Computed values

Calculations on Co3Te8 [R-3] with DFT-r2SCAN (remark: the magnetic order is undecided) yield a magnetic moment of 0.1 μB per atom.
Calculations on Ga4La2O9 [Pbam] with r2SCAN+rVV10 yield a magnetic moment of 0.0 μB per atom.
With DFT-r2SCAN, we obtain for Tm2GeO5 [Pnma] (remark: 4f moments left out) a magnetic moment of 0.0 μB per atom.
With DFT-r2SCAN, we obtain for hcp Ti a magnetic moment of 0.0 μB per atom.
With DFT-HSE06, we obtain for BiLaCaSrO6 [Pc] a magnetic moment of 0.0 μB per atom.
With r2SCAN+rVV10, we obtain for BiIn3Te2 [P-3m1] a magnetic moment of 0.0 μB per atom.
With DFT-r2SCAN, we obtain for BiBa3NaO6 [R-3c] a magnetic moment of 0.0 μB per atom.
Calculations on K5AgO2Se [P4/mmm] with r2SCAN+rVV10 yield a magnetic moment of 0.0 μB per atom.